Computed values

DFT (PBEsol) run on Pt [Fm-3m], Cu migration by the vacancy mechanism, path: the lowest for long-range travel, on Pt's site, paired with a vacancy of Pt (remark: a rival form or path lies close; this method missed its lab check) finished: lowest eigenvalue of the saddle-point elastic dipole tensor relative to the orientation-averaged ground state (positive for lattice expansion) = 0.0 eV, intermediate principal value of the saddle-point elastic dipole tensor relative to the orientation-averaged ground state (positive = expansive) = 1.3 eV, maximum eigenvalue of the elastic dipole difference P_saddle − ⟨Pgs⟩, with ⟨ ⟩ the average over orientations (positive = expansive) = 9.6 eV
DFT (PBEsol) run on C54-TiSi2, V_Ti-mediated Ge_Ti diffusion, path: the lowest for long-range travel along one line (remark: a rival form or path lies close; not checked against measurements) finished: lowest eigenvalue of the saddle-point elastic dipole tensor relative to the orientation-averaged ground state (positive for lattice expansion) = 6.6 eV, intermediate principal value of the saddle-point elastic dipole tensor relative to the orientation-averaged ground state (positive = expansive) = 13.0 eV, maximum eigenvalue of the elastic dipole difference P_saddle − ⟨Pgs⟩, with ⟨ ⟩ the average over orientations (positive = expansive) = 15.9 eV
DFT (PBEsol) run on fluorite-type CoSi2, H interstitial migration, path: the lowest for long-range travel (remark: not checked against measurements) finished: lowest eigenvalue of the saddle-point elastic dipole tensor relative to the orientation-averaged ground state (positive for lattice expansion) = -5.1 eV, intermediate principal value of the saddle-point elastic dipole tensor relative to the orientation-averaged ground state (positive = expansive) = 1.7 eV, maximum eigenvalue of the elastic dipole difference P_saddle − ⟨Pgs⟩, with ⟨ ⟩ the average over orientations (positive = expansive) = 7.9 eV
r2SCAN meta-GGA run on Cu [Fm-3m], Ag migration by the vacancy mechanism, path: the lowest for long-range travel, on Cu's site, paired with a vacancy of Cu (remark: the same calculation in PBEsol missed its lab check) finished: lowest eigenvalue of the saddle-point elastic dipole tensor relative to the orientation-averaged ground state (positive for lattice expansion) = -1.2 eV, intermediate principal value of the saddle-point elastic dipole tensor relative to the orientation-averaged ground state (positive = expansive) = 0.6 eV, maximum eigenvalue of the elastic dipole difference P_saddle − ⟨Pgs⟩, with ⟨ ⟩ the average over orientations (positive = expansive) = 5.9 eV
DFT (PBEsol) run on W [Im-3m], Ag migration by the vacancy mechanism, path: the lowest for long-range travel, on W's site, paired with a vacancy of W (remark: this method missed its lab check) finished: lowest eigenvalue of the saddle-point elastic dipole tensor relative to the orientation-averaged ground state (positive for lattice expansion) = -3.6 eV, intermediate principal value of the saddle-point elastic dipole tensor relative to the orientation-averaged ground state (positive = expansive) = 2.7 eV, maximum eigenvalue of the elastic dipole difference P_saddle − ⟨Pgs⟩, with ⟨ ⟩ the average over orientations (positive = expansive) = 5.9 eV
DFT (PBEsol) run on diamond cubic Si, H interstitial migration, path: the lowest for long-range travel, charge -1 (remark: the same calculation in r2SCAN missed its lab check) finished: lowest eigenvalue of the saddle-point elastic dipole tensor relative to the orientation-averaged ground state (positive for lattice expansion) = -6.0 eV, intermediate principal value of the saddle-point elastic dipole tensor relative to the orientation-averaged ground state (positive = expansive) = 2.7 eV, maximum eigenvalue of the elastic dipole difference P_saddle − ⟨Pgs⟩, with ⟨ ⟩ the average over orientations (positive = expansive) = 2.7 eV
DFT (PBEsol) run on hexagonal La2O3 [P-3m1], W migration by the interstitial mechanism, path: the lowest for long-range travel within one plane, charge +2 (remark: not checked against measurements) finished: lowest eigenvalue of the saddle-point elastic dipole tensor relative to the orientation-averaged ground state (positive for lattice expansion) = 4.9 eV, intermediate principal value of the saddle-point elastic dipole tensor relative to the orientation-averaged ground state (positive = expansive) = 14.9 eV, maximum eigenvalue of the elastic dipole difference P_saddle − ⟨Pgs⟩, with ⟨ ⟩ the average over orientations (positive = expansive) = 30.9 eV
DFT (PBEsol) run on diamond-cubic Ge, Mg interstitial migration, path: the lowest for long-range travel, charge +2 (remark: the same calculation in r2SCAN missed its lab check) finished: lowest eigenvalue of the saddle-point elastic dipole tensor relative to the orientation-averaged ground state (positive for lattice expansion) = -1.0 eV, intermediate principal value of the saddle-point elastic dipole tensor relative to the orientation-averaged ground state (positive = expansive) = 3.8 eV, maximum eigenvalue of the elastic dipole difference P_saddle − ⟨Pgs⟩, with ⟨ ⟩ the average over orientations (positive = expansive) = 3.8 eV
DFT (PBEsol) run on anatase TiO2 [I41/amd], Mg migration by the interstitial mechanism, path: the lowest for long-range travel, charge +2 (remark: not checked against measurements) finished: lowest eigenvalue of the saddle-point elastic dipole tensor relative to the orientation-averaged ground state (positive for lattice expansion) = -8.1 eV, intermediate principal value of the saddle-point elastic dipole tensor relative to the orientation-averaged ground state (positive = expansive) = 4.0 eV, maximum eigenvalue of the elastic dipole difference P_saddle − ⟨Pgs⟩, with ⟨ ⟩ the average over orientations (positive = expansive) = 6.9 eV
HSE06 hybrid DFT run on wurtzite AlN [P6_3mc], V_Al-mediated Be_Al diffusion, path: the lowest for long-range travel within one plane, charge -4 (remark: the pair may not be bound; a rival form or path lies close; not checked against measurements) finished: lowest eigenvalue of the saddle-point elastic dipole tensor relative to the orientation-averaged ground state (positive for lattice expansion) = -10.9 eV, intermediate principal value of the saddle-point elastic dipole tensor relative to the orientation-averaged ground state (positive = expansive) = 4.9 eV, maximum eigenvalue of the elastic dipole difference P_saddle − ⟨Pgs⟩, with ⟨ ⟩ the average over orientations (positive = expansive) = 5.5 eV
r2SCAN meta-GGA run on CuAu-I ordered GaInAs2, Ni interstitial migration, an ordered alloy, path: the lowest for long-range travel, charge 0 (remark: a rival form or path lies close; not checked against measurements) finished: lowest eigenvalue of the saddle-point elastic dipole tensor relative to the orientation-averaged ground state (positive for lattice expansion) = -1.4 eV, intermediate principal value of the saddle-point elastic dipole tensor relative to the orientation-averaged ground state (positive = expansive) = -0.8 eV, maximum eigenvalue of the elastic dipole difference P_saddle − ⟨Pgs⟩, with ⟨ ⟩ the average over orientations (positive = expansive) = 1.1 eV
HSE06 hybrid DFT run on 3C-SiC [F-43m], Li migration by the interstitial mechanism, path: the lowest for long-range travel, charge +1 (remark: not checked against measurements) finished: lowest eigenvalue of the saddle-point elastic dipole tensor relative to the orientation-averaged ground state (positive for lattice expansion) = -4.2 eV, intermediate principal value of the saddle-point elastic dipole tensor relative to the orientation-averaged ground state (positive = expansive) = 5.4 eV, maximum eigenvalue of the elastic dipole difference P_saddle − ⟨Pgs⟩, with ⟨ ⟩ the average over orientations (positive = expansive) = 5.4 eV